First-principles data

SiO2 on Si0.75Ge0.25(001) strained to Si, Si dangling bond (backed by two Si and one Ge, a model of the Pb1 centre) with added O near the interface, 1.0 Å into the Si0.75Ge0.25 from interface 1; TASK (remark: one site in one model; a lower structure may be missing; the passivant also bonds to other atoms; its rebonding leaves an atom further out short of a bond; its depth differs with its charge; the same calculation in HSE06 missed its lab check); 0/-1 CTL relative to the Si₀.₇₅Ge₀.₂₅ VBM 0.59 eV
B on Si's site with added H near the interface of pseudomorphic Si0.75Ge0.25 on Si(001), located in Si₀.₇₅Ge₀.₂₅, interface 1 at a distance of 3.4 Å; HISS (remark: one site in one model; a metastable level in HSE06; the passivant doesn't stay bonded at the defect; its rebonding leaves an atom further out short of a bond; the same calculation in HSE06 missed its lab check); -1/-2 CTL relative to the Si₀.₇₅Ge₀.₂₅ VBM 0.63 eV